Simulation summary

When Ru₃ThC [Pm3̄m] is calculated with r2SCAN meta-GGA, the crystal density is 12.18 g/cm3, the decomposition energy ΔE_d (compound minus competing phases) is -38 meV per atom, the crystal binding energy relative to isolated atoms is 6.78 eV atom⁻¹ and the density of states at the Fermi level is 0.38 per eV per atom.

We ran r2SCAN meta-GGA on Bi₃Pb₃Ca₂ [Pmmm] and found that its crystal density is 9.06 g/cm3, its decomposition energy ΔE_d (compound minus competing phases) is 59 meV per atom, its crystal binding energy relative to isolated atoms is 2.84 eV atom⁻¹ and its density of states at the Fermi level is 0.53 per eV per atom.

When FeTlO₃ [Pnma] is calculated with r²SCAN+U, the crystal density is 8.94 g/cm3 and the decomposition energy ΔE_d (compound minus competing phases) is 30 meV per atom.

When Cd2Sn3O8 [P4332] is calculated with r2SCAN meta-GGA, the crystal density is 6.31 g/cm3, the decomposition energy ΔE_d (compound minus competing phases) is 53 meV per atom and the crystal binding energy relative to isolated atoms is 4.31 eV atom⁻¹.

When InNbO4 [P2/c] is calculated with r2SCAN meta-GGA, the crystal density is 6.22 g/cm3, the decomposition energy ΔE_d (compound minus competing phases) is -54 meV per atom and the crystal binding energy relative to isolated atoms is 5.88 eV atom⁻¹.

We ran r2SCAN meta-GGA on CuSr₂O₄ [I4/mmm] and found that its crystal density is 5.54 g/cm3, its decomposition energy ΔE_d (compound minus competing phases) is 33 meV per atom and its crystal binding energy relative to isolated atoms is 4.71 eV atom⁻¹.

We ran r2SCAN meta-GGA on LaSiO₃F [P6̄2c] and found that its crystal density is 4.93 g/cm3, its decomposition energy ΔE_d (compound minus competing phases) is -5 meV per atom and its crystal binding energy relative to isolated atoms is 6.64 eV atom⁻¹.

We ran r2SCAN meta-GGA on Zn₂AgF₅ [C2/m] and found that its crystal density is 5.23 g/cm3, its decomposition energy ΔE_d (compound minus competing phases) is 58 meV per atom and its crystal binding energy relative to isolated atoms is 3.46 eV atom⁻¹.